{"compound": "CoPt3", "space_group": "Cmmm", "method": "optPBE-vdW", "remark": "doubtful", "magnetocrystalline anisotropy (positive for an easy axis) [meV/atom]": 0.060, "magnetocrystalline anisotropy per volume (positive for an easy axis) [MJ/m³]": 0.681, "experiment": "CoPt3 (phase not stated): magnetic anisotropy constant = 0.38 MJ/m³ (uniaxial perpendicular Ku, polycrystalline MBE film grown on silica at 300 C)"}
{"compound": "Ni4PtPd2Cr", "space_group": "P4/mmm, No. 123", "method": "PBEsol", "remark": "not the ground state; doubtful", "magnetocrystalline anisotropy (positive for an easy axis) [meV/atom]": 0.107, "magnetocrystalline anisotropy per volume (positive for an easy axis) [MJ/m³]": 1.398}
{"compound": "In2CoSc3", "space_group": "P4/mmm, No. 123", "method": "PBEsol", "remark": "doubtful: differences from other cells or methods may come from unequal k-meshes, smearings or other settings", "magnetocrystalline anisotropy (positive for an easy axis) [meV/atom]": -0.002, "magnetocrystalline anisotropy per volume (positive for an easy axis) [MJ/m³]": -0.018}
{"compound": "PtCo2FeN", "space_group": "P4/mmm, No. 123", "system": "(001) biaxial strain, ε = +1%", "method": "PBEsol", "remark": "doubtful", "magnetocrystalline anisotropy (positive for an easy axis) [meV/atom]": -0.038, "magnetocrystalline anisotropy per volume (positive for an easy axis) [MJ/m³]": -0.570}
{"compound": "PtCoMnNb", "space_group": "Pmmm, No. 47", "method": "GAM", "remark": "doubtful", "magnetocrystalline anisotropy (positive for an easy axis) [meV/atom]": 0.133, "magnetocrystalline anisotropy per volume (positive for an easy axis) [MJ/m³]": 1.617, "orbital moment of the most magnetic element [μB]": 0.025}
{"compound": "Fe2Sb3", "space_group": "R-3c, No. 167", "system": "(0001) biaxial strain, ε = +0.75%", "method": "rVV10", "remark": "doubtful: the run may have ended in a false, metastable or unconverged electronic or spin state", "magnetocrystalline anisotropy (positive for an easy axis) [meV/atom]": 0.068, "magnetocrystalline anisotropy per volume (positive for an easy axis) [MJ/m³]": 0.531}
{"compound": "PtCoMnTi", "space_group": "Pmmm, No. 47", "method": "PBEsol", "remark": "doubtful", "magnetocrystalline anisotropy (positive for an easy axis) [meV/atom]": 0.068, "magnetocrystalline anisotropy per volume (positive for an easy axis) [MJ/m³]": 0.838}